1. Sn2Se3 in P-3m1: optB88-vdW (remark: doubtful: it includes the strain energy of another functional's geometry) energy of formation -0.39 eV/atom
2. CsYIn2Br6 in R3: HSE06 energy of formation -1.58 eV/atom